Computed values

Formula	Symmetry	Functional	Result
GaMg₅Pt₄	P4/mmm, tetragonal	r²SCAN	average Bader volume of Mg 5.2 Å3; average Bader volume of Pt 26.9 Å3; average Bader volume of Ga 25.9 Å3
Ba7Nb4MoO20	P3m1	r²SCAN	computed smallest direct gap 2.99 eV
ScHfSnC	P-3m1	r²SCAN	average Bader volume of Sc 10.8 Å3; average Bader volume of Hf 13.8 Å3; average Bader volume of Sn 30.1 Å3; average Bader volume of C 16.2 Å3
AsPd₅Y	P4/mmm, tetragonal	r²SCAN	Re(ε) at 633 nm -1.1; imaginary part of the dielectric function at 633 nm 30
NaO₄TiY	Pbcm, orthorhombic	r²SCAN	EFG tensor eigenvalue Vzz for Na -0.46 ×10²¹ V/m²; sodium electric field gradient (EFG) asymmetry parameter 0.34; modulus of the sodium nuclear quadrupole coupling e²Qq/h 1.16 MHz; maximum sodium nuclear quadrupole resonance (NQR) frequency 0.589 MHz; EFG tensor eigenvalue Vzz for Y 8.97 ×10²¹ V/m²; yttrium electric field gradient (EFG) asymmetry parameter 0.86
AlS₂Sn	P3m1, trigonal	r2SCAN+rVV10	ΔHf -0.84 eV atom⁻¹
MnS₈Ta₄	P6₃/mmc, hexagonal	r²SCAN	Bader partial charge averaged over Mn sites 1.28 e; Bader partial charge averaged over Ta sites 1.74 e; Bader partial charge averaged over S sites -1.03 e
BaCeCl₄	C2/c, monoclinic	HSE06	computed VBM–CBM gap 0.94 eV
C₁₃H₁₂BrCl₂NO₅	P1̄, triclinic	r2SCAN+rVV10	Bader partial charge averaged over C sites 0.51 e; Bader partial charge averaged over H sites 0.08 e; Bader partial charge averaged over O sites -1.18 e; Bader partial charge averaged over N sites -1.32 e; Bader partial charge averaged over Br sites 0.01 e; Bader partial charge averaged over Cl sites -0.17 e
Ga₂Mg₄Y	Cmmm, orthorhombic	r²SCAN	small-sphere absorption in water over the 400–700 nm range 12 μm²/μm³; small-sphere absorption in water over the 700–1350 nm range 4.8 μm²/μm³
BaNi₂P₄	Fddd, orthorhombic	r²SCAN	atomic volume 17.4 A^3/atom
HoInPt	P6̄2m, hexagonal	r²SCAN	average interband contribution to Im(ε) in the 800–2500 nm range 23
TaNiAu2	P4mm	r²SCAN	distance between the nearest tantalum and nickel atoms 2.62 angstrom; distance between the nearest nickel and gold atoms 2.68 angstrom; shortest Au–Au bond length 2.88 angstrom
Cl₈In₃MnNa₃	R3̄m, rhombohedral	r2SCAN+U+rVV10	electron DOS mass mde 0.62 mₑ; effective density of states in the conduction band at 300 K 1.2e+19 cm⁻³; energy distance to the next-lowest conduction band with the same spin orientation 0.46 eV; hole effective mass mh* 1.5 mₑ; hole density-of-states effective mass 3.1 mₑ; effective density of states in the valence band at 300 K 1.4e+20 cm⁻³
CsMnS₃Sc	Cmcm, orthorhombic	r2SCAN+rVV10	VBM-referenced center of mass of the occupied S 3p partial DOS -2.51 eV
Y2Rh3CuSi4	P-4m2	r²SCAN	average Bader volume of Y 14.7 Å3; average Bader volume of Rh 21.2 Å3; average Bader volume of Cu 14.0 Å3; average Bader volume of Si 14.1 Å3